Computed values

crystal & space group & method & result \\
\hline
CaB2TeO6 & R-3 & r2SCAN & average QTAIM atomic volume of Ca 11.9 Å^3; average QTAIM atomic volume of B 1.6 Å^3; average QTAIM atomic volume of Te 13.7 Å^3; average QTAIM atomic volume of O 14.8 Å^3 \\
C₈H₇Co₂O₆P & Cc, No. 9 & r²SCAN+rVV10 & average QTAIM atomic volume of Co 9.2 Å^3; average QTAIM atomic volume of H 5.8 Å^3; average QTAIM atomic volume of C 10.1 Å^3; average QTAIM atomic volume of P 3.5 Å^3; average QTAIM atomic volume of O 13.9 Å^3 \\
V₅Mo & C2/m, No. 12 & r2SCAN & average QTAIM atomic volume of V 12.6 Å^3; average QTAIM atomic volume of Mo 19.5 Å^3 \\
Zr₂GeSiSe₂ & P4̄m2, No. 115 & r2SCAN & average QTAIM atomic volume of Zr 13.7 Å^3; average QTAIM atomic volume of Ge 19.3 Å^3; average QTAIM atomic volume of Si 18.3 Å^3; average QTAIM atomic volume of Se 24.4 Å^3 \\
Ti₂VTe₆ & C2/m, No. 12 & r²SCAN+rVV10 & average QTAIM atomic volume of Ti 10.8 Å^3; average QTAIM atomic volume of V 11.8 Å^3; average QTAIM atomic volume of Te 34.7 Å^3 \\
C₅H₉GdN₂O₈ & C222₁, No. 20 & r²SCAN+rVV10 & average QTAIM atomic volume of N 17.7 Å^3; average QTAIM atomic volume of H 4.7 Å^3; average QTAIM atomic volume of Gd 13.9 Å^3; average QTAIM atomic volume of C 6.5 Å^3; average QTAIM atomic volume of O 15.7 Å^3 \\
14H-silicon carbide & - & r2SCAN & average QTAIM atomic volume of Si 4.3 Å^3; average QTAIM atomic volume of C 16.4 Å^3 \\
SrCo2(PO4)2 & P-1 & r²SCAN+U & average QTAIM atomic volume of Sr 17.1 Å^3; average QTAIM atomic volume of Co 11.5 Å^3; average QTAIM atomic volume of P 2.8 Å^3; average QTAIM atomic volume of O 16.1 Å^3 \\
Y₂Al₃Ge₂ & C2/m, No. 12 & r2SCAN & average QTAIM atomic volume of Y 16.0 Å^3; average QTAIM atomic volume of Al 17.5 Å^3; average QTAIM atomic volume of Ge 26.8 Å^3 \\
Li₂YReN₄ & C2, No. 5 & r2SCAN & average QTAIM atomic volume of Li 3.5 Å^3; average QTAIM atomic volume of Y 14.5 Å^3; average QTAIM atomic volume of Re 12.6 Å^3; average QTAIM atomic volume of N 19.7 Å^3 \\
Ba2Au4In3Sb & P-4m2 & r2SCAN & average QTAIM atomic volume of Ba 27.5 Å^3; average QTAIM atomic volume of Au 28.9 Å^3; average QTAIM atomic volume of In 22.5 Å^3; average QTAIM atomic volume of Sb 28.2 Å^3 \\
C₁₃H₁₀CdFNO₅ & P1̄, No. 2 & r²SCAN+rVV10 & average QTAIM atomic volume of N 13.1 Å^3; average QTAIM atomic volume of H 5.4 Å^3; average QTAIM atomic volume of Cd 15.1 Å^3; average QTAIM atomic volume of C 9.3 Å^3; average QTAIM atomic volume of O 16.2 Å^3; average QTAIM atomic volume of F 16.1 Å^3 \\